Computed values

Ge(100)-(2×1), with one H on each dimer atom, etch step (*Ge)GeBr3 + Br(g) → *Ge• + GeBr4(g) (Br• breaking the last Ge-Ge back bond; once the site has reacted with 2 HBr), 1.28 nm² cell by HSE06-D3(BJ)//r2SCAN+rVV10 (remark: this method missed its lab check on barriers; a barrierless path may exist; its electronic state is in doubt; semilocal DFT tends to lower or remove radicals' barriers) → activation energy from the initial state 0.36 eV, ETS − E_products(ads) 0.93 eV
OH-terminated α-cristobalite SiO₂(101) with 4.9 OH nm⁻² as single silanols, reaction Y-O-H* + GaMe3 → Y-O-GaMe2* + CH4 (next cycle's ligand exchange; following O-H* + YCp3 → O-Y(C5H5)2* + CpH and then O-Y(C5H5)2* + H2O → O-Y(C5H5)(OH)* + CpH and then O-Y(C5H5)(OH)* + H2O → O-Y(OH)2* + CpH; the grafted Y is bonded to three O and one OH of the surface), cell area 1.63 nm² by rev-vdW-DF2//r2SCAN+rVV10 (remark: r2SCAN+rVV10 missed its lab check on barriers; a surface group had already gained or lost an atom, unlike in the equation; the starting fragment isn't quite the equation's) → energy barrier relative to the adsorbed reactants 1.28 eV, ΔE‡ relative to separated reactants 0.07 eV, transition-state energy relative to the adsorbed products 1.53 eV
Cl-terminated Si(100)-(2×1) (one Cl per dimer atom), etch step (*Si)2(*SiCl)SiCl → the surface without it + SiCl2(g) (SiCl2 leaving, with its neighbour's Cl; doped with P; P in place of a subsurface Si, two bonds from the site), cell area 1.18 nm² by RPBE//r2SCAN+rVV10 (remark: r2SCAN+rVV10 missed its lab check on barriers; a state is metallic, and so sensitive to the k-mesh; for the first to leave a perfect terrace; for very heavy doping, and the dopant's effect is uncertain by about 0.1 eV; the saddle covers only part of the step) → activation energy 3.59 eV, max(E_later − E_earlier) over all pairs of states on the reaction pathway, desorption included 3.59 eV